First-principles data

rev-vdW-DF2 on r2SCAN+rVV10 geometries gives the reaction Si-N + H2O → Si-OH + H-N of one molecule with one Si-N bond in Si4O5N2 (amorphous) (mean over 3 typical bonds) (remark: barely checked against measurements; a learned potential made the glass; probably about 0.2 eV too low, to judge by coupled cluster on molecules; at some sites the attacked bond doesn't fully break; at some sites a higher saddle may lie on the way; at some sites it includes the molecule's move from another atom, where it may react more easily) an activation energy relative to the molecule's lowest-energy state next to the bond of 1.87 eV.

r2SCAN+rVV10 gives the reaction O-H* + EtI → O-C2H5* + HI (EtI = iodoethane) on a-HfO2 (6.7 OH/nm²) (1.19 nm² cell) (remark: this method missed its lab check on barriers; one patch of a glass that a learned potential made; the saddle may be that of another motion) an activation barrier relative to the adsorbed state of 1.05 eV, a TS energy relative to separated reactants of 0.21 eV and a largest step barrier relative to a minimum on the path of 1.29 eV.

ωB97M-V//r2SCAN+rVV10 gives the reaction O-H* + SiMe3(NMe2) → O-SiMe2(NMe2)* + CH4 (first ligand exchange) on amorphous SiO2 with 4.1 OH per nm² (1.45 nm² cell) (remark: r2SCAN+rVV10 missed its lab check on barriers; a higher saddle may lie on the way; a lower path may exist; one patch of a glass that a learned potential made) an Ea from the adsorbed state of 1.84 eV, a transition state energy with respect to the isolated reactants of 0.77 eV, a barrier for the back reaction of the adsorbed products of 2.88 eV and an overall reaction barrier, maximum energy rise from any state to a subsequent state, including product desorption of 1.84 eV.

r2SCAN+rVV10 gives the etch step CHF3(g) → CHF (on 3 Ti) + 2 F (each on 3 Ti) (CHF3 breaking its C-F bond) on clean Ti(0001) slab (1.19 nm² cell) (remark: not checked against measurements; r2SCAN+rVV10's magnetism here may be an artefact) an Ea from the adsorbed state of 0.63 eV, a TS energy relative to separated reactants of 0.44 eV, an Eb,rev of 7.33 eV and an overall energy barrier (largest energy rise from any state to any later state) of 0.63 eV.

optB88-vdW//r2SCAN+rVV10 predicts that the reaction Ru(EtCp)2 → C14H17Ru* + H* (by C-H scission; Ru(EtCp)2 = bis(ethylcyclopentadienyl)ruthenium) on bare WC(0001), ending in W (0.88 nm² cell) (remark: r2SCAN+rVV10 missed its lab check on barriers; crowded by its periodic images; the adsorbed molecule has a nearly broken bond) has an activation barrier relative to the adsorbed state of 0.50 eV.

HSE06-D3(BJ)//r2SCAN+rVV10 predicts that the etch step (*Si)SiCl3 + Cl(g) → *Si• + SiCl4(g) (Cl• breaking the last Si-Si back bond; once the site has reacted with 2 Cl2) on Si(100)-(2×1), with one Cl on each dimer atom (1.18 nm² cell) (remark: this method missed its lab check on barriers; includes the strain of a crowded layer; semilocal DFT tends to lower or remove radicals' barriers) has an Ea from the adsorbed state of 0.62 eV.

optB88-vdW//r2SCAN+rVV10 predicts that the reaction AcOH → OAc* + H* (by O-H scission, opening one of the surface's Si-N bonds; AcOH = acetic acid) on a-Si3N4 with an areal density of 4.3 per nm² for NH2 and 4.3 per nm² for NH (1.16 nm² cell) (remark: r2SCAN+rVV10 missed its lab check on barriers; its edge-sharing tetrahedra may be unusually reactive; one patch of a glass that a learned potential made; the slab has a lower form) has an activation barrier relative to the adsorbed state of 0.49 eV and a TS energy relative to separated reactants of -0.56 eV.

rev-vdW-DF2//r2SCAN+rVV10 predicts that the reaction SiH3* + H* → SiH2* + H2(g) (elimination from an adsorbed fragment; the group's H leaves with the other site's H) at two neighbouring top atoms (C-SiH3 and C-H) on 4H-SiC(000-1) slab with the remaining surface sites capped by H atoms (0.98 nm² cell) (remark: not checked against measurements) has a barrier height ΔE‡ of 3.57 eV and a transition-state energy relative to the adsorbed products of 1.80 eV.